formula & symmetry & case & functional & result \\
\hline
LaMnO3 & Pnma & neutral Mn-on-La antisite, 40-atom cell & WC & M$_{tot}$ per cell 36 μB; largest single-site spin moment (m$_{max}$) 4.569 μB \\
Ga$_6$N$_5$Sb & Pm & neutral Cu at an interstitial site ($\mathrm{Cu_{i}}$), supercell size: 24 atoms & r²SCAN+SOC & mean density of states in a window of roughly ±0.4 eV centred on E$_F$ 0.080 states/eV per atom \\
HfZrCoNi & Amm2 & - & PET-OMat-S (machine-learned potential) & formation energy -0.45 eV atom⁻¹ \\
Ta$_3$W$_5$ & Im$\bar{3}$m & neutral W vacancy ($\mathrm{V_{W}}$) (next to 6 Ta and 2 W), supercell size: 32 atoms & DFT (PBEsol) & mean density of states in a window of roughly ±0.4 eV centred on E$_F$ 0.628 states/eV per atom \\
Hf$_3$Pt$_2$PdZnIn$_2$ & Amm2 & (010)-oriented surface, 19.3-Å-thick slab & r2SCAN meta-GGA & work function Φ 4.32 eV \\
NiAg$_{11}$Sn$_4$ & Pmm2 & In replacing Ag ($\mathrm{In_{Ag}}$) (site 1 of 7), 1 out of 22 & r²SCAN+SOC & mean density of states in a window of roughly ±0.4 eV centred on E$_F$ 0.329 states/eV per atom \\
Rb$_2$InGaAs$_2$O & Cm & - & DFT (PBEsol) & electron band mass 0.14 m₀ \\
TaVRh$_6$ & P4/mmm & Hf replacing Ta ($\mathrm{Hf_{Ta}}$), 1 out of 4 & HSE06 hybrid DFT & mean density of states in a window of roughly ±0.4 eV centred on E$_F$ 0.399 states/eV per atom \\